Computed values

- Sr$_{6}$SSe$_{3}$Te$_{2}$ in C2/m: AM05 (remark: doubtful: it includes the strain energy of another functional's geometry) enthalpy of formation -1.90 eV per atom